DFT results

Q: What does DFT (LDA) give for monoclinic Sr₂Ge₃O₈ (space group C2/m) (remark: doubtful)?
A: The mh* (harmonic average over directions) is 2.734 m_0.

Q: What does DFT (PBEsol) give for NbNi8 (space group I4/mmm) (+1.5% biaxial strain in the (100) plane)?
A: The net magnetic moment μ is 0.08 μB per atom.

Task: estimate the DFT (r2SCAN) result for trigonal Fr₂KI₃ (space group P3̄m1) (P3m1 order with 33% unlike pairs).
Answer: mh* (harmonic average over directions) 1.984 m_0 and ΔE relative to the P3̄m1 ordered structure (33% unlike pairs) 0.004 meV per atom

Q: What does PET-OMat-S (machine-learned potential) give for Sc5HfAg4 (space group P4/mmm)?
A: The E_f is -0.22 eV/atom.

Task: estimate the DFT (r2SCAN) result for tetragonal CdCoO₂ (space group P4/nmm) (remark: not the ground state).
Answer: average DOS within approximately ±0.2 eV of the Fermi level 0.392 states/eV per atom, spin polarization near the Fermi level -96.50 % and maximum site-projected spin moment 2.503 μ_B

Q: What does DFT (LDA) give for orthorhombic TaTiPt₁₀ (space group Pmmm) (remark: doubtful: it includes the strain energy of another functional's geometry)?
A: The E_f is -0.56 eV/atom.

Q: What does EAM (force field) give for tetragonal Pt₂PdFe₉ (space group P4/mmm)?
A: The volume per atom is 12.2 Å3/atom.

Task: estimate the hybrid DFT (HSE06) result for monoclinic Pb₃Zn₃S₂Se₄ (space group Cm).
Answer: E_f -0.62 eV/atom

Task: estimate the mBJ result for rhombohedral LiAlS₂ (space group R3̄m).
Answer: calculated direct band gap 3.877 eV

Q: What does r2SCAN-L give for orthorhombic Ta₃HfO₈ (space group Cmmm) (remark: doubtful: it includes the strain energy of another functional's geometry)?
A: The energy per atom referenced to the I4/mmm atomic arrangement is -0.131 meV per atom.

Q: What does vdW-DF2 give for tetragonal ordered Pd₅AuSe₀.₅S₀.₅ (space group I4/mmm) (+2% uniaxial strain along [001], other dimensions held)?
A: The average DOS within approximately ±0.4 eV of the Fermi level is 0.656 states/eV per atom.

Task: estimate the DFT (PBEsol) result for tetragonal FeTi₂Si₂ (space group P4/mbm) (on the lattice of FeTi2Ge2).
Answer: avg. NN distance rNN 2.449 Å and ⟨d⟩ from the Si site to its 9 NNs 2.557 Å

Task: estimate the DFT (PBEsol) result for orthorhombic YFeC₂ (space group Amm2) (remark: doubtful).
Answer: net magnetic moment μ 0.19 μB per atom

Task: estimate the MS-B86bl result for triclinic WSeBr₂I₂ (space group P1) (remark: doubtful).
Answer: average electron effective mass 1.73 m_0

Task: estimate the hybrid DFT (HSE06) result for rhombohedral Rh₄CoSi₂ (space group R3̄m) (spins 120° spiral).
Answer: maximum site-projected spin moment 2.223 μ_B

Task: estimate the vdW-DF-C09 result for monoclinic Ca₂SiTe₄ (space group P2₁/m).
Answer: calculated bandgap 0.60 eV

Q: What does DFT (PBEsol) give for cubic Ti₃Te (space group Pm3̄n) (+2% uniaxial strain along [001])?
A: The volume per atom is 17.0 Å3/atom.

Task: estimate the SevenNet-l3i5 (machine-learned potential) result for rhombohedral HfAl₄C₅ (space group R3̄m).
Answer: E_f 0.30 eV/atom

Q: What does DFT (r2SCAN) give for tetragonal ZnSn₂Se₃ (space group I4/mmm)?
A: The volume per atom is 25.6 Å3/atom.

Task: estimate the hybrid DFT (HSE06) result for orthorhombic Ag₂AsOF₅ (space group Imm2) (+2% biaxial strain in the (001) plane, other dimensions held).
Answer: strong-absorption onset (α = 10 μm⁻¹) 6.904 eV, reflectivity R(λ = 589 nm) 3.177 %, n(589 nm) 1.434, extinction coefficient at 589 nm 0.000, n(193 nm) 1.550 and extinction coefficient at 193 nm 0.082

Task: estimate the HSE03 result for orthorhombic CuCo₅ (space group Cmmm).
Answer: calculated bandgap 0.00 eV

Task: estimate the DFT (r2SCAN) result for rhombohedral Bi₂Te₃ (space group R3̄m) (at 3 GPa).
Answer: (V − V0)/V0 -5.591 %

Task: estimate the DFT (PBEsol) result for Bi3As5Te6 (space group Pm) (+1% biaxial strain in the (001) plane).
Answer: energy relative to the unstrained structure 1.402 meV per atom and mean in-plane stress (negative in compression) 0.800 GPa

Q: What does DFT (PBEsol) give for orthorhombic TaCd (space group Cmme)?
A: The average DOS within approximately ±0.2 eV of the Fermi level is 0.505 states/eV per atom and the ⟨vF⟩ is 5.011 10⁵ m/s.

Q: What does hybrid DFT (HSE06) give for rhombohedral CsBr₃ (space group R3̄m)?
A: The average electron effective mass is 1.10 m_0.

Q: What does optPBE-vdW give for AlB2-type NbB2 (space group P6/mmm) (+1.5% shear strain between [11-20] and [0001])?
A: The reflectivity R(λ = 589 nm) is 73.67 %, the n(589 nm) is 1.751, the extinction coefficient at 589 nm is 4.362, the n(193 nm) is 2.389 and the extinction coefficient at 193 nm is 2.328.

Q: What does RPA@r2SCAN give for V2Pd (space group Cmcm)?
A: The E_f is -0.16 eV/atom.

Task: estimate the DFT (LDA) result for tetragonal Co₂PtPd (space group P4/mmm).
Answer: orbital magnetic moment of the most magnetic element 0.099 μ_B, isotropic Poisson ratio (VRH) 0.290, vL (polycrystal) 5.470 km/s, vt (polycrystal) 2.974 km/s and Debye temperature from elastic constants 425.8 K

Task: estimate the Stillinger-Weber (force field) result for Zn3HgS2Se2 (space group R3m).
Answer: Voigt–Reuss–Hill shear modulus 29.64 GPa, Young's modulus (Voigt–Reuss–Hill average) 78.33 GPa, C11 112.1 GPa, C12 52.84 GPa, C13 50.95 GPa and C33 124.6 GPa

Q: What does DFT (PBEsol) give for monoclinic ordered RbK₀.₅Na₀.₅CuAs (space group Pm)?
A: The average electron effective mass is 0.28 m_0.

Q: What does DFT (r2SCAN) give for orthorhombic RhPt₅ (space group Cmmm) (on the lattice of RhRu5)?
A: The Debye temperature from elastic constants is 331.4 K.

Task: estimate the r2SCAN+SOC result for orthorhombic RuB (space group Immm).
Answer: calculated bandgap 0.00 eV